Relaxed structures from a DFT study of these cases:
- bulk monoclinic (P21/c) ZrO2; clamped to the polar phase's lattice in its (001) plane, twofold axis a along the polar phase's long axis
- bulk fcc Rh; stress-free
- a shorted capacitor of monoclinic (P21/c) ZrO2 (001) between Rh(110) electrodes; 8 cation planes thick, clamped to the polar phase's lattice, twofold axis a along the polar phase's long axis, fcc Rh strained to fit the film, abrupt single-domain model

They can include metastable forms, forms that only their symmetry keeps from distorting, and reference structures, such as a clean host or a free molecule. Many lattices were held, and may come from another functional. Learned potentials proposed many of the starting structures, and made any amorphous part.

A periodic stack of film and electrode (96 O, 56 Rh and 48 Zr atoms), relaxed in r2SCAN+rVV10 with its third lattice vector free:
200
Lattice="5.2694 0 0 0 15.1772 0 -0.7462 3.1873 31.6066" pbc="T T T"
Zr 2.851 12.691 0.012
Zr 2.767 2.569 0.083
Zr 2.85 7.606 0.1
O 1.729 9.242 0.412
O 1.606 4.137 0.521
O 1.613 14.254 0.477
O 3.924 0.998 0.975
O 3.938 5.986 1.023
O 3.919 11.085 0.957
O 1.234 1.453 1.38
O 1.218 6.492 1.424
O 1.218 11.526 1.453
O 3.566 13.43 1.941
O 3.535 8.346 2.033
O 3.478 3.275 2.066
Zr 2.398 15.108 2.334
Zr 2.379 4.998 2.379
Zr 2.385 10.055 2.352
Zr 5.022 2.149 2.738
Zr 5.045 12.254 2.731
Zr 5.036 7.183 2.757
O 0.848 3.837 3.08
O 0.875 8.882 3.057
O 0.908 13.934 3.074
O 3.914 0.573 3.695
O 3.903 5.634 3.738
O 3.914 10.704 3.701
O 1.367 1.073 3.977
O 1.36 6.129 4.013
O 1.365 11.184 4.015
O 4.422 2.84 4.72
O 4.415 7.916 4.717
O 4.391 12.996 4.679
Zr 0.219 4.583 4.997
Zr 0.226 9.648 4.983
Zr 0.226 14.71 4.971
Zr 2.845 1.718 5.376
Zr 2.849 6.781 5.394
Zr 2.851 11.842 5.38
O 1.798 3.457 5.655
O 1.79 8.514 5.661
O 1.773 13.564 5.667
O 3.988 5.227 6.383
O 3.989 10.291 6.368
O 3.987 15.347 6.361
O 1.259 0.68 6.598
O 1.26 5.736 6.613
O 1.262 10.796 6.614
O 3.467 12.568 7.34
O 3.447 2.435 7.353
O 3.453 7.501 7.36
Zr 2.408 4.186 7.606
Zr 2.406 9.25 7.608
Zr 2.405 14.307 7.599
Zr 5.041 1.319 8
Zr 5.045 6.381 8.012
Zr 5.044 11.438 8.008
O 0.81 3.069 8.251
O 0.817 8.129 8.263
O 0.828 13.179 8.268
O 3.9 4.829 9.004
O 3.902 9.887 9.006
O 3.901 14.946 8.996
O 1.363 5.34 9.223
O 1.362 10.4 9.232
O 1.361 15.459 9.222
O 4.445 2.04 9.966
O 4.454 7.099 9.978
O 4.434 12.167 9.962
Zr 0.217 3.788 10.217
Zr 0.222 8.85 10.229
Zr 0.218 13.908 10.221
Zr 2.855 5.983 10.623
Zr 2.858 11.039 10.63
Zr 2.857 16.096 10.621
O 1.808 2.667 10.869
O 1.816 7.734 10.875
O 1.794 12.777 10.889
O 4.001 4.432 11.616
O 4.002 9.488 11.631
O 3.998 14.55 11.614
O 1.273 4.942 11.845
O 1.273 9.998 11.867
O 1.27 15.055 11.86
O 3.468 1.654 12.568
O 3.461 6.711 12.575
O 3.485 11.781 12.562
Zr 2.408 3.387 12.834
Zr 2.405 13.503 12.849
Zr 2.414 8.45 12.853
Zr -0.228 5.585 13.232
Zr -0.237 15.698 13.245
Zr -0.237 10.635 13.257
O 0.84 2.254 13.51
O 0.834 7.33 13.507
O 0.864 12.352 13.548
O 3.896 4.041 14.216
O 3.89 14.164 14.214
O 3.889 9.096 14.251
O 1.354 4.535 14.489
O 1.34 9.597 14.532
O 1.34 14.643 14.527
O 4.409 6.332 15.149
O 4.346 11.413 15.154
O 4.38 16.464 15.172
Zr 0.216 2.989 15.47
Zr 0.231 8.022 15.49
Zr 0.206 13.095 15.497
Zr 2.876 5.174 15.849
Zr 2.854 10.24 15.893
Zr 2.867 15.294 15.875
O 1.718 1.827 16.193
O 1.777 6.897 16.16
O 1.687 11.919 16.284
O 4.034 3.678 16.804
O 4.018 8.718 16.847
O 4.03 13.821 16.775
O 1.313 4.187 17.202
O 1.326 9.173 17.251
O 1.329 14.264 17.268
O 3.646 6.034 17.706
O 3.635 11.094 17.75
O 3.517 16.106 17.815
Zr 2.398 2.566 18.126
Zr 2.483 7.601 18.143
Zr 2.398 12.659 18.213
Zr -0.204 4.859 18.485
Zr -0.246 9.881 18.468
Zr -0.162 15.056 18.483
O 0.851 6.613 18.814
O 0.74 16.916 18.938
O 1.022 11.407 19.029
O 3.923 13.54 19.197
O 3.55 3.782 19.253
O 3.674 8.646 19.494
Rh 0.894 2.839 20.8
Rh 0.958 6.754 20.888
Rh 3.605 6.858 20.89
Rh 0.965 10.491 20.929
Rh 0.948 14.264 20.92
Rh 3.543 2.856 20.994
Rh 3.558 10.361 20.951
Rh 3.545 14.276 20.994
Rh -0.384 4.823 22.104
Rh 2.246 4.824 22.133
Rh 2.264 12.341 22.214
Rh -0.378 12.357 22.205
Rh 2.226 16.127 22.202
Rh -0.387 16.16 22.207
Rh -0.366 8.607 22.3
Rh 2.253 8.594 22.292
Rh 0.919 2.902 23.473
Rh 3.546 2.915 23.532
Rh 0.932 6.68 23.512
Rh 3.569 6.686 23.57
Rh 0.941 10.497 23.57
Rh 3.584 10.471 23.623
Rh 0.93 14.246 23.614
Rh 3.575 14.255 23.555
Rh -0.387 4.795 24.868
Rh 2.25 4.796 24.871
Rh -0.378 12.362 24.948
Rh 2.261 12.361 24.941
Rh -0.389 16.185 24.881
Rh 2.241 16.186 24.89
Rh -0.38 8.575 24.962
Rh 2.252 8.574 24.957
Rh 0.918 2.9 26.207
Rh 3.571 14.302 26.216
Rh 3.561 2.872 26.26
Rh 0.932 6.684 26.261
Rh 3.57 6.69 26.319
Rh 0.955 10.453 26.299
Rh 0.927 14.291 26.275
Rh 3.581 10.468 26.357
Rh -0.403 4.763 27.53
Rh 2.249 4.777 27.536
Rh -0.382 12.386 27.624
Rh 2.275 12.419 27.628
Rh -0.391 16.19 27.625
Rh 2.237 16.208 27.616
Rh -0.384 8.547 27.727
Rh 2.256 8.545 27.695
Rh 0.958 10.512 28.836
Rh 0.953 14.27 28.836
Rh 0.942 3.009 28.879
Rh 0.896 6.511 28.941
Rh 3.543 6.614 28.942
Rh 3.551 14.283 28.911
Rh 3.537 18.056 28.9
Rh 3.605 10.531 29.028
O 0.828 4.714 30.339
O 0.947 9.584 30.578
O 0.579 14.996 30.638
O 3.478 17.134 30.799
O 3.759 11.624 30.893
O 3.651 6.747 31.017
Zr -0.606 13.48 31.349
Zr -0.52 3.477 31.365
Zr -0.559 8.498 31.35

A periodic stack of film and electrode (96 O, 56 Rh and 48 Zr atoms), relaxed in r2SCAN+rVV10 with its third lattice vector free:
200
Lattice="5.2694 0 0 0 15.1772 0 -1.9177 -7.0418 30.8366" pbc="T T T"
Zr 2.531 7.816 0.013
Zr 5.13 15.092 0.016
Zr 2.504 2.791 0.077
Zr 5.138 4.918 0.087
O 0.932 11.683 0.517
O 0.726 1.695 0.622
O 0.712 6.734 0.61
O 3.369 1.004 0.693
O 3.39 6.084 0.747
O 4.023 13.616 1.14
O 4.032 8.983 1.204
O 1.398 14.143 1.201
O 4.032 3.649 1.348
O 1.442 9.114 1.251
O 1.405 4.058 1.352
Zr 0.148 7.687 2.437
Zr 0.228 12.7 2.42
Zr 2.813 -0.072 2.478
Zr 0.188 2.599 2.56
Zr 2.833 5.04 2.599
Zr 2.753 9.973 2.648
O 4.555 11.025 3.092
O 4.608 0.876 3.171
O 1.964 1.625 3.207
O 4.615 5.986 3.223
O 1.918 6.746 3.192
O 1.949 11.734 3.164
O 3.878 13.707 3.717
O 1.241 14.084 3.735
O 3.892 3.597 3.824
O 1.254 3.995 3.826
O 3.857 8.621 3.775
O 1.202 9.048 3.784
Zr -0.152 -0.114 5.035
Zr 2.483 12.753 5.023
Zr 2.482 2.609 5.089
Zr -0.148 4.949 5.1
Zr 2.449 7.653 5.095
Zr -0.174 10.037 5.065
O 3.297 10.981 5.647
O 3.335 0.87 5.707
O 0.686 1.624 5.712
O 3.307 5.926 5.708
O 0.685 11.752 5.688
O 0.686 6.686 5.751
O 1.407 -1.07 6.292
O 4.038 3.58 6.348
O 1.404 3.981 6.347
O 4.027 8.642 6.313
O 1.384 9.059 6.316
O 4.039 13.684 6.287
Zr 2.81 -0.1 7.587
Zr 0.176 2.598 7.613
Zr 2.804 4.956 7.624
Zr 0.165 7.673 7.612
Zr 2.8 10.021 7.594
Zr 0.177 12.728 7.584
O 4.6 0.863 8.236
O 1.973 1.635 8.237
O 4.597 5.931 8.243
O 1.965 6.706 8.24
O 4.599 10.987 8.203
O 1.966 11.76 8.217
O 3.884 -1.488 8.838
O 1.249 -1.066 8.841
O 3.884 3.574 8.873
O 1.249 3.99 8.871
O 3.878 8.643 8.854
O 1.247 9.059 8.854
Zr -0.162 -0.1 10.129
Zr 2.473 2.609 10.148
Zr -0.164 4.956 10.145
Zr 2.471 7.674 10.137
Zr -0.165 10.024 10.133
Zr 2.472 12.732 10.124
O 3.303 0.854 10.744
O 0.664 1.656 10.745
O 3.302 5.92 10.749
O 0.668 6.715 10.746
O 3.298 10.975 10.73
O 0.665 11.778 10.729
O 4.025 -1.489 11.385
O 1.391 -1.059 11.386
O 4.024 3.572 11.406
O 1.391 4.003 11.406
O 4.026 8.632 11.394
O 1.388 9.064 11.392
Zr 0.176 -2.452 12.653
Zr 2.81 -0.09 12.655
Zr 0.184 2.617 12.665
Zr 2.816 4.984 12.668
Zr 0.181 7.652 12.66
Zr 2.817 10.018 12.654
O -0.625 0.829 13.209
O 2.009 1.699 13.208
O -0.619 5.873 13.219
O 2.013 6.764 13.218
O -0.627 10.935 13.196
O 2.012 11.807 13.199
O 3.904 -1.496 13.928
O 1.269 -1.046 13.929
O 3.909 8.603 13.944
O 1.27 9.072 13.941
O 3.905 3.565 13.951
O 1.276 4.034 13.952
Zr 2.473 -2.484 15.142
Zr -0.163 -0.054 15.144
Zr 2.439 2.642 15.176
Zr -0.198 4.926 15.197
Zr 2.435 7.714 15.194
Zr -0.198 9.996 15.164
O 0.575 -3.336 15.555
O 3.211 0.796 15.57
O 0.583 1.77 15.59
O 3.243 5.883 15.596
O 0.607 6.76 15.599
O 3.221 10.869 15.584
O 3.962 -1.533 16.475
O 1.328 -1.004 16.478
O 3.921 3.509 16.539
O 1.32 4.024 16.532
O 3.954 8.62 16.528
O 1.285 9.137 16.531
Zr 0.209 -2.518 17.483
Zr 2.845 -0.029 17.501
Zr 2.787 5.105 17.592
Zr 0.151 7.539 17.587
O 2.093 -3.258 17.747
Zr 0.184 2.61 17.698
Zr 2.815 10.024 17.701
O -0.544 0.715 17.766
O -0.512 5.625 17.907
O 2.126 7.027 17.891
O 2.01 1.743 17.963
O -0.628 10.892 17.972
Rh -0.652 4.47 19.743
Rh 1.978 8.143 19.736
Rh -0.725 -3.248 19.849
Rh 1.941 -3.165 19.821
Rh -0.699 0.678 19.847
Rh 1.913 0.752 19.863
Rh 1.932 4.419 19.928
Rh -0.71 8.225 19.924
Rh 3.234 -1.262 21.051
Rh 0.596 -1.247 21.056
Rh 3.252 2.582 21.139
Rh 0.621 10.087 21.109
Rh 3.234 10.073 21.132
Rh 0.592 2.595 21.165
Rh 0.625 6.323 21.165
Rh 3.261 6.321 21.173
Rh -0.712 -3.162 22.431
Rh 1.92 -3.145 22.393
Rh -0.713 0.624 22.422
Rh 1.924 0.643 22.441
Rh 1.925 8.215 22.449
Rh -0.707 4.442 22.492
Rh 1.933 4.437 22.595
Rh -0.7 8.226 22.581
Rh 0.612 -5.028 23.815
Rh 3.237 -5.031 23.829
Rh 0.613 -1.258 23.796
Rh 3.248 -1.256 23.783
Rh 0.613 2.509 23.834
Rh 3.249 2.515 23.831
Rh 0.612 6.332 23.86
Rh 3.242 6.331 23.864
Rh -0.705 -3.132 25.187
Rh 1.925 -3.142 25.176
Rh -0.696 0.636 25.206
Rh 1.933 0.614 25.191
Rh -0.708 4.413 25.184
Rh -0.722 8.234 25.221
Rh 1.922 8.241 25.2
Rh 1.928 4.43 25.271
Rh 0.604 -5.066 26.541
Rh 3.241 -5.042 26.533
Rh 0.615 -1.252 26.533
Rh 3.256 -1.234 26.535
Rh 0.619 2.537 26.548
Rh 3.249 2.529 26.525
Rh 0.597 6.319 26.543
Rh 3.235 6.299 26.579
Rh -0.704 -3.158 27.76
Rh 1.931 -3.15 27.755
Rh 1.965 0.632 27.799
Rh -0.675 0.681 27.84
Rh -0.715 4.413 27.823
Rh -0.732 8.245 27.828
Rh 1.894 8.239 27.801
Rh 1.916 4.416 27.924
O -0.618 1.858 29.507
O -0.778 7.136 29.509
O 1.829 7.28 29.535
O 2.081 1.369 29.621
O 1.925 -3.265 29.72
O -0.694 -3.038 29.721
O 1.754 4.274 30.06
Zr 0.584 5.948 30.511
Zr 3.297 2.942 30.554
